First-principles data

Formula	Symmetry	System	Theory	Spin polarisation near the Fermi level [%]	Largest spin moment on one atom [μB]
Au2CrO2	P-3m1	+0.5% biaxial strain in the (0001) plane	MS-PBEl	85.01	2.690